Task: estimate the hybrid DFT (HSE06) result for Al_Si (site 1 of 3) in rhombohedral platinum nickel silicide PtNi2Si3 [R3m, #160] (1/12 substitution).
Answer: density of states within about 0.4 eV of the Fermi level 0.313 states/eV per atom

Task: estimate the BEEF-vdW result for Ni substituting for Cu in L12 AuCu3 [Pm-3m] (1 in 24).
Answer: density of states within about 0.4 eV of the Fermi level 0.324 states/eV per atom

Q: What does AM05 give for orthorhombic intermetallic Ti5In [Amm2, #38]?
A: The density of states within about 0.4 eV of the Fermi level is 1.348 states/eV per atom.

Task: estimate the r2SCAN+D3(BJ) result for Te_Pt⁰ (next to 2 S and 4 Te) in triclinic Pt4S2Se3Te3 [P1, #1] (supercell of 24 atoms).
Answer: density of states within about 0.4 eV of the Fermi level 0.277 states/eV per atom

Q: What does hybrid DFT (HSE06) give for hexagonal tantalum nickel germanide TaNiGe [P-62m, #189]?
A: The density of states within about 0.4 eV of the Fermi level is 0.441 states/eV per atom.

Task: estimate the DFT-PBEsol result for Cu_Ni in hexagonal intermetallic HfPdNiAl [P63mc, #186] (1/8 substitution).
Answer: density of states within about 0.4 eV of the Fermi level 0.533 states/eV per atom

Q: What does hybrid DFT (HSE06) give for a neutral Mg vacancy in MgCu5 [P6/mmm] (36-atom cell)?
A: The density of states within about 0.4 eV of the Fermi level is 0.260 states/eV per atom.

Q: What does DFT (r2SCAN) give for Li_Mn in cubic intermetallic MnAl [Pm-3m, #221] (1/16 substitution)?
A: The density of states within about 0.4 eV of the Fermi level is 0.483 states/eV per atom, the spin polarisation near the Fermi level is -35.98 %, the net spin moment of the cell is 48.4 μB and the largest spin moment on one atom is 3.398 μB.

Task: estimate the DFT (r2SCAN) result for Bi_Si (9-fold site) in hexagonal lanthanum nickel silicide LaNi6Si4 [P-6m2, #187] (1/12 substitution).
Answer: density of states within about 0.4 eV of the Fermi level 0.558 states/eV per atom

Task: estimate the MS-B86bl result for tetragonal intermetallic Sr2CaZn3Sn4 [P-4m2, #115].
Answer: density of states within about 0.4 eV of the Fermi level 0.286 states/eV per atom

Task: estimate the TM result for Sn substituting for Y in YB6 [Pm-3m] (1 in 8).
Answer: density of states within about 0.4 eV of the Fermi level 0.128 states/eV per atom

Task: estimate the DFT (r2SCAN) result for Y_Ca (next to 3 Ag, 6 P and 3 Zn) in trigonal calcium silver zinc phosphide Ca3Ag2Zn2P4 [P-3m1, #164] (1/9 substitution).
Answer: density of states within about 0.4 eV of the Fermi level 0.184 states/eV per atom

Task: estimate the hybrid DFT (HSE06) result for Cu_Ag in tetragonal intermetallic NbAgIn2 [P4/mmm, #123] (1/8 substitution).
Answer: density of states within about 0.4 eV of the Fermi level 0.226 states/eV per atom

Task: estimate the DFT-PBEsol result for Pt_Ir in A15 IrV3 (1/8 substitution).
Answer: density of states within about 0.4 eV of the Fermi level 0.861 states/eV per atom

Task: estimate the GFN1-xTB (tight binding) result for monoclinic SnSi3C2Ge2 [Pm, #6].
Answer: density of states within about 0.4 eV of the Fermi level 0.088 states/eV per atom

Task: estimate the DFT (r2SCAN) result for v_Y⁰ in orthorhombic intermetallic YHfNi2Al4 [Amm2, #38] (supercell of 32 atoms).
Answer: density of states within about 0.4 eV of the Fermi level 0.422 states/eV per atom

Q: What does rVV10 give for Mo_Se⁰ (site 4 of 4) in orthorhombic tungsten titanium molybdenum selenide WTiMo2Se8 [Imm2, #44] (supercell of 24 atoms)?
A: The density of states within about 0.4 eV of the Fermi level is 0.210 states/eV per atom.

Q: What does hybrid DFT (HSE06) give for W_Pd⁰ in cubic intermetallic WPd12 [Im-3, #204] (supercell of 26 atoms)?
A: The density of states within about 0.4 eV of the Fermi level is 0.545 states/eV per atom.

Task: estimate the DFT (r2SCAN) result for O_i⁰ in monoclinic lead cadmium tin telluride Pb3CdSn2Te6 [Pm, #6] (supercell of 24 atoms).
Answer: density of states within about 0.4 eV of the Fermi level 0.337 states/eV per atom

Task: estimate the DFT (r2SCAN) result for Ni_Pt in rhombohedral intermetallic Pt3Cu5 [R-3m, #166] (1/12 substitution).
Answer: density of states within about 0.4 eV of the Fermi level 0.514 states/eV per atom

Q: What does r2SCAN+D3(BJ) give for C_O in corundum-type V2O3 [R-3c, #167] (1/24 substitution)?
A: The density of states within about 0.4 eV of the Fermi level is 0.458 states/eV per atom, the spin polarisation near the Fermi level is 97.57 %, the net spin moment of the cell is 30 μB and the largest spin moment on one atom is 1.661 μB.

Task: estimate the DFT (r2SCAN) result for La2Pt4AlSi3 [C222].
Answer: density of states within about 0.4 eV of the Fermi level 0.510 states/eV per atom

Task: estimate the DFT (r2SCAN) result for Cd_Mg in monoclinic magnesium rhodium boride MgRh3B [C2, #5] (1/6 substitution).
Answer: density of states within about 0.4 eV of the Fermi level 0.638 states/eV per atom

Task: estimate the MS2 result for cubic W [Im-3m, #229].
Answer: density of states within about 0.4 eV of the Fermi level 0.469 states/eV per atom

Q: What does hybrid DFT (HSE06) give for O_N in η-Ti3N2 [R-3m, #166] (1/14 substitution)?
A: The density of states within about 0.4 eV of the Fermi level is 0.313 states/eV per atom.

Q: What does r2SCAN+rVV10 give for Ag substituting for Rh in ScRhPtSn [I-4m2] (1 in 8)?
A: The density of states within about 0.4 eV of the Fermi level is 0.466 states/eV per atom.

Task: estimate the DFT-PBEsol result for Ge substituting for Al in NbCo3Ni3Al [Amm2] (1 in 4).
Answer: density of states within about 0.4 eV of the Fermi level 1.032 states/eV per atom, spin polarisation near the Fermi level -31.72 %, net spin moment of the cell 9.769 μB and largest spin moment on one atom 0.811 μB

Task: estimate the N12 result for Ca2ZnCu11Ge4 [I4/mmm].
Answer: density of states within about 0.4 eV of the Fermi level 0.298 states/eV per atom

Task: estimate the AM05 result for cubic intermetallic MgIrRhAl [F-43m, #216].
Answer: density of states within about 0.4 eV of the Fermi level 0.331 states/eV per atom

Task: estimate the hybrid DFT (HSE06) result for Mn_Ir (next to 1 Co and 6 La) in rhombohedral intermetallic La6Ir2CoAu [R3, #146] (1/6 substitution).
Answer: density of states within about 0.4 eV of the Fermi level 0.708 states/eV per atom, spin polarisation near the Fermi level -7.56 %, net spin moment of the cell 2.894 μB and largest spin moment on one atom 4.252 μB

Task: estimate the hybrid DFT (HSE06) result for C_i⁰ in cubic intermetallic RhCu7 [Fm-3m, #225] (supercell of 32 atoms).
Answer: density of states within about 0.4 eV of the Fermi level 0.227 states/eV per atom

Q: What does DFT-PBEsol give for v_Cu⁰ (9-fold site) in hexagonal intermetallic MgLaCu [P-62m, #189] (supercell of 27 atoms)?
A: The density of states within about 0.4 eV of the Fermi level is 0.916 states/eV per atom.